Calculated properties

Calculations on Co on Y's site in rhombohedral YOF in R-3m with DD-RSH-CAM (remark: this charge state isn't settled) yield a distance between Co and its nearest neighbor O in the +4 charge state of 1.76 Å and a displacement of Co from the lattice site in charge state +4 of 0.70 Å.
With DD-RSH-CAM, we obtain for substitutional cobalt on the lanthanum site in hexagonal La2O3 (remark: this charge state isn't settled) a distance between Co and its nearest neighbor O in the +4 charge state of 1.77 Å and a displacement of Co from the lattice site in charge state +4 of 0.74 Å.
Calculations on Co on Al's site in alpha-Al2O3 in R-3c with DD-RSH-CAM (remark: this charge state isn't settled) yield a distance between Co and its nearest neighbor O in the +4 charge state of 1.88 Å and a displacement of Co from the lattice site in charge state +4 of 0.15 Å.
With HSE06, we obtain for Co on Zr's site in Pb2ZrTiO6 in R3m (remark: this charge state isn't settled) a distance between Co and its nearest neighbor O in the +4 charge state of 1.79 Å, a displacement of Co from the lattice site in charge state +4 of 0.22 Å, a distance between Co and its nearest neighbor O in the -1 charge state of 1.86 Å, a displacement of Co from the lattice site in charge state -1 of 0.13 Å, a distance between Co and its nearest neighbor O in the -2 charge state of 2.03 Å and a displacement of Co from the lattice site in charge state -2 of 0.11 Å.
Calculations on Co on Ta's site in ferroelectric LiTaO3 in R3c with r²SCAN yield a distance between Co and its nearest neighbor O in the +4 charge state of 1.67 Å, a displacement of Co from the lattice site in charge state +4 of 0.64 Å, a distance between Co and its nearest neighbor O in the +1 charge state of 1.76 Å, a displacement of Co from the lattice site in charge state +1 of 0.01 Å, a distance between Co and its nearest neighbor O in the 0 charge state of 1.80 Å and a displacement of Co from the lattice site in charge state 0 of 0.02 Å.